At the HSE06-D3(BJ)//r2SCAN+rVV10 level, the reaction O-H* + RuO4 → O-RuO3(OH)* at a full inhibitor layer of butyltrihydroxysilane (bound by Si(nBu)(OH)3 + H* → SiC4H11O2* + H2O; 2.8 per nm²), less one molecule per cell, on non-crystalline SiO2 with 4.1 surface OH groups per square nanometer (1.45 nm² supercell) (remark: not checked against measurements; one patch of a glass that a learned potential made; the slab has a lower form) shows a transition-state energy (relative to the separated reactants) of 0.81 eV, an activation barrier (from the adsorbed state) of 1.48 eV, a shift of the transition-state energy by the inhibitor (inhibited less uninhibited surface, each at its best site) of 0.01 eV and a reaction energy (from the separated reactants to the adsorbed products) of 0.59 eV. According to optB88-vdW//r2SCAN+rVV10, the reaction Ru(tmm)(CO)3 → C7H5O3Ru* + H* (by C-H scission; Ru(tmm)(CO)3 = tricarbonyl(trimethylenemethane)ruthenium) at a full inhibitor layer of pentanenitrile (bound by BuCN → C5H8N* + ½ H2; 2.5 per nm²) on bare (0001) face of ruthenium (1.57 nm² supercell) (remark: not checked against measurements) has a transition-state energy (relative to the separated reactants) of 0.40 eV, an activation barrier (from the adsorbed state) of 1.25 eV, a shift of the transition-state energy by the inhibitor (inhibited less uninhibited surface, each at its best site) of 3.13 eV and a reaction energy (from the separated reactants to the adsorbed products) of 0.04 eV. According to optB88-vdW//r2SCAN+rVV10, the reaction Ru(tmm)(CO)3 → C7H5O3Ru* + H* (by C-H scission; Ru(tmm)(CO)3 = tricarbonyl(trimethylenemethane)ruthenium) at a full inhibitor layer of acetic acid (bound by AcOH → C2H3O2* + ½ H2; 7.4 per nm²) on bare (110) face of tungsten (1.48 nm² supercell) (remark: not checked against measurements; from a constrained structure, not a true saddle; the inhibitors move aside, over an unknown barrier) has a transition-state energy (relative to the separated reactants) of 4.93 eV, an activation barrier (from the adsorbed state) of 5.41 eV and a shift of the transition-state energy by the inhibitor (inhibited less uninhibited surface, each at its best site) of 9.51 eV.